Ge(110) surface with each topmost Ge atom bonded to one H atom, etch step (*Ge)(*GeH)2GeI + HI(g) → (*GeH)2GeI2 + *GeH (HI breaking the Ge-Ge back bond), simulation box with 1.36 nm² in-plane area / RPBE//r2SCAN+rVV10 (remark: r2SCAN+rVV10 missed its lab check on barriers; other bonds change too) / activation barrier (from the adsorbed state) 1.96 eV / transition-state energy (relative to the separated reactants) 2.02 eV / reverse barrier 1.93 eV / overall barrier (largest rise from any state to a later one) 2.02 eV
bare MgO(100), O atom (bonded to C and Al, and to Mg of the surface) of intact adsorbed AlMe2(OiPr), coverage 0.71 per nm² / r2SCAN ΔSCF on r2SCAN+rVV10 geometries (remark: not checked against measurements) / core-level O 1s binding-energy shift (relative to O bonded to C and Al in gaseous AlMe2(OiPr)) -1.15 eV / initial-state part of the O 1s shift (relative to O bonded to C and Al in gaseous AlMe2(OiPr)) -0.40 eV / final-state (screening) part of the O 1s shift (relative to O bonded to C and Al in gaseous AlMe2(OiPr)) -0.75 eV
beta-gallium oxide in C2/m, S_O–Liᵢ, +1 charge state, on the oxygen site with 3 gallium neighbors between 1.84 and 1.94 Å / DFT-r2SCAN (remark: such values missed their lab check) / initial-state O 1s binding-energy shift from the perfect crystal (one atom 1.8 Å from the defect's centre) 0.48 eV / initial-state O 1s binding-energy shift from the perfect crystal (one atom 2.0 Å from the defect's centre) 0.53 eV / initial-state O 1s binding-energy shift from the perfect crystal (one atom 2.5 Å from the defect's centre) 0.21 eV / initial-state O 1s binding-energy shift from the perfect crystal (one atom 2.9 Å from the defect's centre) 0.35 eV / initial-state O 1s binding-energy shift from the perfect crystal (one atom 3.0 Å from the defect's centre) 0.57 eV / initial-state O 1s binding-energy shift from the perfect crystal (one atom 3.4 Å from the defect's centre) 0.50 eV
LuCu₂ in Imma, single-crystalline, (101) top surface, I ∥ [111̄], specularity parameter p = 0 at all surfaces / r2SCAN + a Boltzmann size-effect model (remark: not checked against measurements; its bulk resistivity comes from a calculation that missed its lab check) / thin-film resistivity at 295 K (5 nm thick) 35.2 μΩ cm / thin-film resistivity at 295 K (10 nm thick) 28.7 μΩ cm / thin-film resistivity at 295 K (20 nm thick) 25.4 μΩ cm